At the DFT (LDA) level, InAlHf2O6 (P4/mmm) shows a density of states within about 0.2 eV of the Fermi level of 0.069 states/eV per atom.
At the DFT-r2SCAN level, Pt$_{2}$Ru$_{2}$GeSi$_{3}$ (Pm) ((001) in-plane biaxial strain of +3%) (remark: doubtful) shows a density of states within about 0.2 eV of the Fermi level of 0.129 states/eV per atom.
According to DFT (LDA), Cu$_{5}$AuSn$_{2}$ intermetallic (Amm2) (+1% (010) biaxial strain, out-of-plane dimension fixed) has a density of states within about 0.2 eV of the Fermi level of 0.251 states/eV per atom.
At the DFT-r2SCAN level, gray antimony (Sb) (P = 4 GPa) (remark: doubtful) shows a density of states within about 0.2 eV of the Fermi level of 0.116 states/eV per atom.
At the DFT (LDA) level, ruthenium vanadium oxide (RuVO$_{4}$) (Cmmm) (+1% (001) biaxial strain, out-of-plane dimension fixed) shows a density of states within about 0.2 eV of the Fermi level of 0.584 states/eV per atom.
According to DFT-r2SCAN, rutile NbO$_{2}$ (P = 12 GPa) has a density of states within about 0.2 eV of the Fermi level of 0.417 states/eV per atom.
At the DFT-PBEsol level, Eu6AgIn (P-6m2) (remark: doubtful) shows a density of states within about 0.2 eV of the Fermi level of 1.353 states/eV per atom and a spin polarisation near the Fermi level of 38.76 %.
At the DFT-PBEsol level, VPt3 (Pm-3m) shows a density of states within about 0.2 eV of the Fermi level of 1.070 states/eV per atom, a mean Fermi velocity of 2.685 10⁵ m/s, a spin polarisation near the Fermi level of 72.82 % and a largest spin moment on one atom of 1.363 μB. Experimentally, VPt3 (phase not stated) has an ordered moment of 1 μB (for V, 1.7 K, atomically ordered).
According to rSCAN, CdAl intermetallic (Fd$\bar{3}$m) (remark: doubtful) has a density of states within about 0.2 eV of the Fermi level of 0.346 states/eV per atom.
At the DFT-PBEsol level, tantalum tungsten carbide (Ta$_{4}$WC$_{5}$) (I4/m) (uniaxial ε_[001] = +4.5%, ε$_{⊥}$ = 0) shows a density of states within about 0.2 eV of the Fermi level of 0.376 states/eV per atom.
At the DFT-PBE level, Nb2V2CN3 (Imm2) shows a density of states within about 0.2 eV of the Fermi level of 0.498 states/eV per atom.
According to DFT (LDA), PtAgCuAl intermetallic (Pmmm) ([010] axis strained uniaxially by -0.5%) has a density of states within about 0.2 eV of the Fermi level of 0.374 states/eV per atom and a mean Fermi velocity of 7.161 10⁵ m/s.
According to DFT (LDA), TaNbCN (P$\bar{6}$m2) ((0001) in-plane biaxial strain of +1%) has a density of states within about 0.2 eV of the Fermi level of 0.502 states/eV per atom.
At the AM05 level, CoNi$_{4}$Cu$_{5}$ intermetallic (P$\bar{6}$m2) (+3% (0001) biaxial strain, out-of-plane dimension fixed) shows a density of states within about 0.2 eV of the Fermi level of 1.007 states/eV per atom, a spin polarisation near the Fermi level of -28.18 % and a largest spin moment on one atom of 1.663 μB.
According to DFT-PBEsol, LaNiZn intermetallic (P$\bar{6}$2m) has a density of states within about 0.2 eV of the Fermi level of 0.716 states/eV per atom.
At the DFT-r2SCAN level, CaYAl$_{8}$ intermetallic (Cmmm) ([010] axis strained uniaxially by +1.2%) shows a density of states within about 0.2 eV of the Fermi level of 0.506 states/eV per atom.